{"formula": "hydroxylated monoclinic HfO2(-111), with 2.3 terminal OH and 2.3 bridging OH per nm²", "case": "reaction O-H* + AlMe2(OiPr) → O-AlMe(OiPr)* + CH4 (first ligand exchange), 1.31 nm² cell", "xc": "r2SCAN+rVV10", "remark": "this method missed its lab check on barriers", "Ea (from the adsorbed state) [eV]": 0.66, "E(TS) − E(separated reactants) [eV]": -2.72, "reverse activation energy relative to the adsorbed products [eV]": 1.88}
{"formula": "unpassivated Si(111)-2×2 surface with silicon adatoms", "case": "reaction GeH4(g) → GeH3* + H* (dissociative adsorption; GeH3 goes to the Si adatom and H to the Si rest atom) at an adatom and the nearest rest atom (bare Si and bare Si), 1.54 nm² cell", "xc": "r2SCAN+rVV10", "remark": "this method missed its lab check on barriers", "activation barrier from the adsorbed state [eV]": 0.80, "apparent barrier referenced to separated reactants [eV]": 0.53, "activation energy of the reverse reaction [eV]": 2.48, "overall energy barrier (largest rise from any state to a later one) [eV]": 0.80}
{"formula": "TMS-capped α-cristobalite SiO2(101) (2.4 OTMS/nm², 2.4 OH/nm²)", "case": "etch step (*O)Si(CH3)3 + HF(g) → (*O)SiF(CH3)2 + CH4(g) (HF replacing CH3), 1.63 nm² cell", "xc": "r2SCAN+rVV10", "remark": "this method missed its lab check on barriers", "intrinsic activation energy (relative to the adsorbed reactant) [eV]": 1.60, "energy of the TS referenced to the separated reactants [eV]": 1.19, "reverse activation energy from the adsorbed products [eV]": 3.16}
{"formula": "otherwise clean Si0.5Ge0.5(001)-2×1, strained to the lattice of Si (−2.0%)", "case": "reaction SiHCl2* → SiCl2* + H* (decomposition of an adsorbed fragment; the group's H moves to a surface Si atom that is three or more bonds from its site, and its Si atom bonds to a surface Ge atom that is two bonds from its site) at the two atoms of one dimer (Si-SiHCl2 and Si-H), 2.36 nm² cell", "xc": "RPBE//r2SCAN+rVV10", "remark": "r2SCAN+rVV10 missed its lab check on barriers; a lower path may exist; one random arrangement of the alloy; the reference surface relaxed to a lower form", "activation barrier [eV]": 1.80, "activation energy of the reverse reaction [eV]": 2.16}
{"formula": "bare β-Si3N4(0001) surface", "case": "reaction HfCl3* → HfCl2* + Cl* (further dissociation; following HfCl4 → HfCl3* + Cl*; the grafted Hf is bonded to three N of the surface), 1.50 nm² cell", "xc": "HSE06-D3(BJ)//r2SCAN+rVV10", "remark": "not checked against measurements", "activation barrier [eV]": 0.54, "activation energy of the reverse reaction [eV]": 0.20}
{"formula": "otherwise H-covered 4H-SiC(0001) with bilayer steps", "case": "reaction Br* + H* → HBr(g) (recombinative desorption) at an atom of a step's edge and a top atom bonded to it (C-Br and Si-H), 2.62 nm² cell", "xc": "rev-vdW-DF2//r2SCAN+rVV10", "remark": "r2SCAN+rVV10 missed its lab check on barriers; a spin crossing wasn't calculated; a structure isn't fully relaxed; its electronic state is in doubt", "activation barrier [eV]": 2.20}
{"formula": "pristine Ge(100) with tilted dimers in a p(2×2) arrangement", "case": "reaction GeCl4 → GeCl3* + Cl*, 1.28 nm² cell", "xc": "r2SCAN+rVV10", "remark": "this method missed its lab check on barriers; a lower path may exist", "Ea from the adsorbed state [eV]": 0.21, "transition-state energy referenced to the reactants at infinite separation [eV]": -0.26}
{"formula": "H-terminated Si(001)-(2×1) except at the reaction site", "case": "reaction Ge2H6(g) → GeH3* + GeH3* (dissociative adsorption; GeH3 goes to the Si atom and GeH3 to the Sb atom) at the two atoms of one dimer (bare Si and bare Sb), 2.36 nm² cell", "xc": "HSE06-D3(BJ)//r2SCAN+rVV10", "remark": "r2SCAN+rVV10 missed its lab check on barriers; a lower path may exist; other bonds change too; the surface rearranged as it relaxed", "ΔE‡ (from the start of the path) [eV]": 0.59, "apparent barrier referenced to separated reactants [eV]": 0.07, "activation energy of the reverse reaction [eV]": 0.68, "overall energy barrier (largest rise from any state to a later one) [eV]": 0.59}